Computed values

Formula & Space group & Case & Functional & Remark & Result \\
\hline
bare Co(0001) & - & B atom (in BH2; bonded to 2 H, and to 3 Co of the surface) of the adsorbed product of the step BH3 → BH2* + H*, coverage 1.19 per nm² & RPBE ΔSCF on r2SCAN+rVV10 geometries & not checked against measurements; the product may have lower forms & work-function-corrected B 1s binding energy shift vs. B with 3 bonded H neighbours in BH$_3$ vapour (Φ of the adsorbate-free surface added) -4.97 eV \\
intermediate in the aqueous cleavage of the Si-O bond of SiH(SiH3)2-OH (a cluster model of silicon) by acid hydrolysis with H3O⁺ & - & 3 further explicit waters, etchant at 1 mol/L, associative path; at this point: adduct & ωB97M-V/SMD//B3LYP-D4 & - & WBI of the Si–O bond to the leaving group 0.25; q$_{IAO}$(central Si) 0.60 e; IAO-derived partial atomic charge on the O being displaced -0.73 e \\
wurtzite AlN & P63mc & Mg on Al's site next to interstitial H, charge +1, spin 1/2, about Cs symmetry, nucleus: Al with 4 N at 1.87 to 1.91 Å, 1.91 Å from the atom with the most spin & DD-PBE0 on HSE06 geometries & - & ²⁷Al C$_Q$ 5.09 MHz; spin-up minus spin-down electron count in the atom's Voronoi cell -0.001 electrons \\
C-type yttrium oxide & - & vanadium dopant on an Y site, on Y bonded to 6 O at 2.28 Å on average, magnetization 1 μB per cell at charge +3 and 0 μB per cell at charge +2 & DD-r2SCAN & the host also self-traps holes; such values missed their lab check & E$_{abs}$ for hole photoemission to the valence band from q = +3 (vertical) 2.47 eV \\
monoclinic Al$_7$BN$_8$ & Cm, no. 8 & K dopant on an Al site, ordered compound, not a random alloy, Wyckoff site 4b, 4 × N at d$_{avg}$ = 1.90 Å & DD-RSH-CAM & a lower state may be missing & (1−/2−) defect level above the top of the valence band 2.64 eV; (1−/2−) defect level below the bottom of the conduction band 3.26 eV \\
gaseous i-C3F7I & - & name: heptafluoro-2-iodopropane & binary-encounter-Bethe (BEB) theory on G0W0 levels//ωB97X-D3(BJ) & this method missed its lab check & total electron-impact ionization cross section at the peak 16.7 Å² \\
a-InGaO (In:Ga = 1:5) & - & Ga atom (bonded to 4 O; 3.88 Å from the defect) at interstitial H (charge -1; as H on metal; nearest metals Ga at 1.6 Å, Ga at 2.9 Å, In at 3.4 Å, In at 3.4 Å and Ga at 3.5 Å) & DFT-r2SCAN & not checked against measurements; a learned potential made the glass; usually not the lowest form at this charge; without the cell's charged background, about 0.2 eV higher per unit of positive charge; with the core hole its sign may differ & Ga 1s BE shift (initial state only) vs. mean Ga BE of the defect-free film 0.23 eV; initial-state ΔBE(Ga 1s) vs. the same atom without the defect 0.05 eV \\
single Ru adatom at a close-packed step of Pd(100) & - & - & DFT-PBEsol & the adatom is metastable, as it's lower once it enters or rearranges the surface & step-foot site energy referenced to the terrace -0.485 eV \\
GaN(0001), with H on three in four of the top Ga atoms & - & recoil ejection of N from the surface, N recoil perpendicular to and away from the surface, site 2.31 Å below the outermost atom, 4 N–Ga surface bonds, cell area 1.05 nm², 0 K & PBEsol on r2SCAN geometries & not checked against measurements & unrelaxed removal energy of neutral N (all atoms fixed) 8.70 eV \\
CaTiO$_3$-based perovskite alloy with 4 Nd on the Ca sublattice and 4 Al on the Ti sublattice per 8 formula units & - & one SQS realization, zero-stress geometry, s.g. P1, a ≤ b ≤ c in pseudocubic notation & PBEsol on r2SCAN+rVV10 geometries & not checked against measurements & average calcium Born charge along a 2.55 e; average Born dynamical charge of Ca along b 2.64 e; average Born effective charge of Ca along the c axis 2.63 e; average neodymium Born charge along a 3.96 e; average Born dynamical charge of Nd along b 4.09 e; average Born effective charge of Nd along the c axis 4.13 e \\
isolated Ta adatom on strained Ni(111) (in-plane ε$_{xx}$ = ε$_{yy}$ = −1.5%) & - & - & transition-state theory on r2SCAN+rVV10 with RPBE's prefactor & not checked against measurements & jump rate per path along the easiest diffusion direction at 25 °C 3.9e+10 s⁻¹; jump rate per path along the easiest diffusion direction at 100 °C 9e+10 s⁻¹ \\
bcc Mo Σ11 (113)[1$\bar{1}$0] symmetric tilt grain boundary containing Ge & - & A = 0.99 nm² per solute & DFT-r2SCAN & not checked against measurements & segregation energy to the free surface, referenced to a substitutional solute in bulk Mo, most favourable site on either fracture surface (negative favours segregation) -2.24 eV \\
clean gold (111) surface & - & ordered monolayer of the amine C6H7N (R-NH2 → RNH2*, R = phenyl) & optB88-vdW on rev-vdW-DF2 geometries & not checked against measurements; without the herringbone reconstruction; a small difference, which magnifies errors; at one density or more, not every molecule is bonded to the surface & incremental reaction energy per added molecule (3.43 → 3.92 nm⁻², negative if exothermic) -1.8 eV \\
hydroxylated rutile SnO$_2$(110) slab, 4.7 terminal OH and 4.7 μ-OH per nm² & - & Zn atom (in HOZn; bonded to O, and to 2 O of the surface) of the adsorbed product of the step O-ZnEt* + H2O → O-Zn(OH)* + C2H6 (earlier: ZnEt2 binds at O-H and loses Et as C2H6), θ = 0.78 nm⁻² & PBEsol ΔSCF on r2SCAN+rVV10 geometries & not checked against measurements; the product may have lower forms & Zn 2p3/2 CLS relative to Zn with 2 C neighbors in gaseous Zn(C2H5)2 -1.05 eV \\
C vacancy near the SiO$_2$/4H-SiC(11$\bar{2}$0) interface & - & 4H-SiC region, 6.9 Å from interface no. 1, 4 Si in the site's first coordination shell & DFT-HSE06 & one site in one model; shallow levels aren't counted & stable charge state in the p-type limit (E$_F$ at the top of the 4H-SiC valence band) 2 e; stable charge state for E$_F$ at the 4H-SiC conduction band minimum -2 e \\
quartz (silica) & P3$_2$21, no. 154 & Zr dopant on a Si site next to a C dopant on a Si site, charge +1, spin 1/2, about C1 symmetry, nucleus: Si with 4 O at 1.60 to 1.63 Å, 3.4 Å from the atom with the most spin & DFT-HSE06 & - & spin-up minus spin-down electron count in the atom's Voronoi cell 0.000 electrons \\
corundum (alumina) & - & Zn dopant on an Al site next to a Si dopant on an Al site, charge -1, spin 1/2, about C1 symmetry, nucleus: Al with 6 O at 1.84 to 1.97 Å, 3.37 Å from the atom with the most spin & PBEsol on HSE06 geometries & this charge is never the stable one & ²⁷Al C$_Q$ 2.53 MHz; spin-up minus spin-down electron count in the atom's Voronoi cell 0.006 electrons \\
polar Pca2₁ HfO$_2$ containing Al on 12.5% of cation sites together with compensating O-site vacancies on 3.12% of O sites & - & uniform switching through the tetragonal structure, (111) film, ε$_{biax}$ = -2%, one quasirandom Hf$_{28}$Al$_4$O$_{62}$ cell & DFT-PBEsol & not checked against measurements; a more distorted form of the stress-free polar phase is lower; the tetragonal structure is distorted & polarization switching barrier 14.0 meV per formula unit; energy offset of the reversed-polarization state from the starting state, without dopant migration -4.6 meV per formula unit; half the switched polarization along c 41.9 μC/cm² \\
the reaction PH* → H* + P* on Si-terminated Mo5Si3(110) & - & - & rev-vdW-DF2 & the barrier may be too low, as DFT didn't follow the whole path & P-H bond length in the transition state (breaking bond) 1.96 angstrom; ν$_{imag}$ of the transition state (magnitude, slab frozen) 363 cm⁻¹; Q$_{ads}$^TS (Bader, net) -0.89 e; E$_{ZPE}$(TS) − E$_{ZPE}$(IS) -0.08 eV \\
anatase (titanium dioxide) & - & Er dopant on a Ti site & DD-RSH-CAM & this charge state isn't settled & magnitude of the Er displacement from its lattice site for defect charge +1 0.00 angstrom \\
boundary diffusion of Co in hcp Ru along the (10$\bar{1}$3)[1$\bar{2}$10] symmetric tilt boundary & - & - & DFT-PBEsol & the same calculation in r2SCAN missed its lab check & activation energy for diffusion along [1$\bar{2}$10] (including any defect formation energy) 3.31 eV; activation energy for diffusion along [30$\bar{3}$$\bar{2}$] (including any defect formation energy) 5.02 eV; activation energy difference relative to bulk diffusion, along the easiest direction -1.88 eV; lowest grain-boundary diffusion activation energy relative to bulk, including the segregation energy -2.16 eV \\
reaction [CuI(H$_2$O)$_4$]⁺ + I⁻ ⇌ [CuI$_2$(H$_2$O)$_3$] + H$_2$O in aqueous solution & - & - & ωB97M-V/C-PCM//B3LYP-D4 with no outer waters & the same calculation in ωB97M-V/SMD missed its lab check & log stability constant (log₁₀ K) at 25 °C 4.9 \\
V_O–H complex near the a-HfO$_2$/a-SiO$_2$ interface & - & a-SiO$_2$ side of interface 1, d = 1.5 Å & DFT-r2SCAN & one site in one model; the passivant doesn't stay bonded at the defect; its depth differs with its charge; not checked against measurements & energy to release H to an interstitial site 4.0 Å into amorphous SiO$_2$, Fermi level at the VBM of amorphous HfO$_2$ 0.21 eV \\
amorphous In-Zn oxide (In:Zn = 2:1) & - & O atom (bonded to 1 In and 3 Zn; 3.44 Å from the defect) at interstitial H (charge -1; as H on metal; nearest metals Zn at 1.9 Å, In at 2.0 Å, Zn at 2.1 Å, Zn at 2.8 Å and In at 3.3 Å) & HSE06 on r2SCAN geometries & such values missed their lab check; a learned potential made the glass; usually not the lowest form at this charge & ¹⁷O quadrupole coupling C_Q (eQV_zz/h) 2.57 MHz \\
monoclinic HfO2 & P21/c & In on Hf's site next to Y on Hf's site, charge -1, spin 1/2, about C1 symmetry, nucleus: O with 2 Hf at 2.14 to 2.18 Å, 1 In at 2.19 Å and 1 Y at 2.32 Å, 2.47 Å from the atom with the most spin & DFT-HSE06 & this charge is never the stable one & ¹⁷O principal hyperfine coupling constant (smallest in magnitude) 0.01 MHz; ¹⁷O principal hyperfine coupling constant (middle by magnitude) 0.46 MHz; largest-magnitude principal value of the ¹⁷O hyperfine tensor -47.6 MHz; core-polarization contribution to the ¹⁷O isotropic hyperfine coupling constant 13.4 MHz \\
gas-phase proton-transfer reaction AlH(CH$_3$)$_2$ + CH$_3$SH → Al(CH$_3$S)(CH$_3$)$_2$ + H$_2$ & - & - & transition-state theory with Eckart tunneling on PBE0-D3(BJ)//ωB97X-D3(BJ) & the same calculation in ωB97M-V missed its lab check on rates; overstated, as the saddle lies below the reactants & log₁₀ of the second-order rate constant (cm³ molecule⁻¹ s⁻¹) in the infinite-pressure limit at 100 °C -11.5; log₁₀ of the second-order rate constant (cm³ molecule⁻¹ s⁻¹) in the infinite-pressure limit at 200 °C -12.1; log₁₀ of the second-order rate constant (cm³ molecule⁻¹ s⁻¹) in the infinite-pressure limit at 300 °C -12.5; log₁₀ of the second-order rate constant (cm³ molecule⁻¹ s⁻¹) in the infinite-pressure limit at 400 °C -12.7 \\
the gas-phase insertion SiH2I2 + GeH2 → GeH2ISiH2I & - & - & collision theory for hard spheres 5 Å across & not checked against measurements; no saddle was found, and the real rate may be far lower; may be far slower at low pressure & log10 of an upper limit on the rate constant (cm³ molecule⁻¹ s⁻¹) at 100 °C in the high-pressure limit -9.5; log10 of an upper limit on the rate constant (cm³ molecule⁻¹ s⁻¹) at 200 °C in the high-pressure limit -9.5; log10 of an upper limit on the rate constant (cm³ molecule⁻¹ s⁻¹) at 300 °C in the high-pressure limit -9.4; log10 of an upper limit on the rate constant (cm³ molecule⁻¹ s⁻¹) at 400 °C in the high-pressure limit -9.4 \\
hydroxyl-terminated wurtzite ZnO(0001) with bridging OH at a surface density of 5.6 nm⁻² & - & C atom (bonded to 3 H and C; one of 2 alike) of intact adsorbed ZnEt2, θ = 0.92 nm⁻² & r2SCAN+rVV10 & the slab has an unscreened polarization field; at best metastable, as a reacted form is lower; a bond of the surface opens & smallest bonded C–H distance 1.09 angstrom; longest C–H bond length 1.10 angstrom; C–C bond length 1.54 angstrom; height along the surface normal, measured from the adsorbate-free slab's topmost heavy atom 2.5 angstrom \\
amorphous Ga-Zn oxide (Ga:Zn = 2:1) & - & Zn atom (bonded to 5 O; 3.57 Å from the defect) at interstitial H (charge -1; as H on metal; nearest metals Ga at 1.5 Å, Ga at 2.5 Å, Ga at 2.8 Å, Ga at 3.0 Å and Ga at 3.1 Å) & LAK on r2SCAN geometries & such values missed their lab check; a learned potential made the glass; usually not the lowest form at this charge & nuclear quadrupole coupling constant C_Q of ⁶⁷Zn -15.4 MHz \\
gaseous SbCl2Br & - & name: bromodichloroantimony & binary-encounter-Bethe (BEB) theory on G0W0 levels//ωB97X-D3(BJ) & not checked against measurements & 12 eV total electron ionisation (EI) cross-section 0.492 Å²; 15 eV total electron ionisation (EI) cross-section 2.92 Å²; 20 eV total electron ionisation (EI) cross-section 6.93 Å²; 30 eV total electron ionisation (EI) cross-section 11.9 Å²; 50 eV total electron ionisation (EI) cross-section 15.2 Å²; 70 eV total electron ionisation (EI) cross-section 15.4 Å² \\
a-InGaO (In:Ga = 2:1) & - & Ga atom (bonded to 5 O at 1.86 to 2.08 Å) (the lower in coupling of 2 such), pristine, quenched model 4 & DFT-r2SCAN & such values missed their lab check; a learned potential made the glass & ⁷¹Ga quadrupolar coupling constant C_Q -25.1 MHz; asymmetry parameter η of the electric field gradient tensor 0.63 \\
SiH$_3$CH$_3$ adsorbate on the NiSi(111) slab with mixed Ni–Si termination and a pre-existing adlayer of 8.6 CO units per nm² & - & cell cross-section 1.16 nm^2 & rev-vdW-DF2 & this method missed its lab check on clean surfaces; the surface itself rearranges & adsorption energy, with more negative values meaning stronger binding -0.35 eV; ΔΔE_ads vs. clean surface (positive = weaker binding) 0.03 eV \\